Experimentally, Mo (Im-3m) has a resistivity of 5 μΩ cm (bcc, 298 K).
Q: What does r²SCAN give for molybdenum?
A: The resistivity at 300 K is 5 μΩ cm.

Task: estimate the r²SCAN result for hexagonal Mg4IrRhGe2 (P-6m2, no. 187).
Answer: resistivity at 300 K 12 μΩ cm

Task: estimate the r²SCAN result for V5RhGa2 (P-4m2) (remark: doubtful).
Answer: resistivity at 300 K 99 μΩ cm

Task: estimate the PBEsol result for W2Mo3C5 (P-6m2).
Answer: resistivity at 300 K 9 μΩ cm

Q: What does r²SCAN give for trigonal Ti2Re (P-3m1, no. 164)?
A: The resistivity at 300 K is 22 μΩ cm.

Q: What does PBEsol give for tetragonal Al2NP (P-4m2, no. 115) (uniaxially strained by -2.4% along [100]) (remark: doubtful)?
A: The resistivity at 300 K is 44 μΩ cm.

Q: What does r²SCAN give for hexagonal ZrNi2Sn (P63/mmc, no. 194) (using the ZrNi2Al cell parameters)?
A: The resistivity at 300 K is 28 μΩ cm.

In experiments on Mo3Al (Pm-3n), the resistivity is 45.9 μΩ cm (293 K).
Q: What does PBEsol give for orthorhombic Mo3Al (Cmcm, no. 63)?
A: The resistivity at 300 K is 42 μΩ cm.

Task: estimate the PBEsol result for hexagonal LaCuAs (P-6m2, no. 187).
Answer: resistivity at 300 K 76 μΩ cm

Q: What does r²SCAN give for orthorhombic TaTi3C4 (Cmmm, no. 65)?
A: The resistivity at 300 K is 14 μΩ cm.

Task: estimate the PBEsol result for hexagonal Y3IrZn2Al3 (P-62m, no. 189).
Answer: resistivity at 300 K 65 μΩ cm

Task: estimate the PBEsol result for orthorhombic HfTiC (Pmn21, no. 31).
Answer: resistivity at 300 K 31 μΩ cm

Task: estimate the r²SCAN result for HfTaAlC (P-6m2).
Answer: resistivity at 300 K 29 μΩ cm

Q: What does PBEsol give for trigonal Pt3In2Cu (P-3m1, no. 164) (using the Pt3Ag2Cu cell parameters)?
A: The resistivity at 300 K is 9 μΩ cm.

Task: estimate the r²SCAN result for tetragonal TiNi6In (P4/mmm, no. 123) (using the VNi6In cell parameters).
Answer: resistivity at 300 K 17 μΩ cm

Q: What does PBEsol give for rhombohedral Sc2SbTe (R-3m, no. 166) (using the Sc2SbSe cell parameters)?
A: The resistivity at 300 K is 19 μΩ cm.

Q: What does PBEsol give for Nb3Al5 (Fmm2)?
A: The resistivity at 300 K is 124 μΩ cm.

Q: What does PBEsol give for cubic YScZn2 (Fm-3m, no. 225)?
A: The resistivity at 300 K is 47 μΩ cm.

Task: estimate the PBEsol result for orthorhombic Pt2PdGa (Fmmm, no. 69).
Answer: resistivity at 300 K 22 μΩ cm

Task: estimate the r²SCAN result for hexagonal Zr2BTe (P63/mmc, no. 194).
Answer: resistivity at 300 K 37 μΩ cm

Q: What does PBEsol give for MgY3C (Pm-3m) (remark: doubtful)?
A: The resistivity at 300 K is 245 μΩ cm.

Task: estimate the r²SCAN result for tetragonal AgB (I4/mmm, no. 139).
Answer: resistivity at 300 K 13 μΩ cm

Task: estimate the r²SCAN result for tetragonal TiW2Al2 (P4/mbm, no. 127).
Answer: resistivity at 300 K 52 μΩ cm

Q: What does r²SCAN give for NbRuNiCu (Pmmm)?
A: The resistivity at 300 K is 13 μΩ cm.